DFT results

Pt2PdGe [C2/m] by r2SCAN => cell volume per atom 15.2 Å3/atom
tetragonal UAsS(100) slab [P4/nmm, #129], 9.5 Å film by HSE06 => magnetic moment 0.86 μB per atom